{"compound": "reconstructed adsorbate-free β-Si3N4(0001)", "system": "one impact of a neutral 25 eV N atom, normal incidence, aim offset 0.1 Å from the highest Si atom, miss distances 0.10 Å from Si 0.6 Å under the top and 1.66 Å from N at the top, slab 0 K", "method": "r2SCAN molecular dynamics", "remark": "not checked against measurements; one trajectory, not a mean", "E_kin(reflected N) [eV]": 3.29, "E_f/E_i of the scattered N [%]": 13.2, "N reflection angle (from the surface normal) [degrees]": 32, "scattering angle of reflected N relative to the incident direction [degrees]": 148}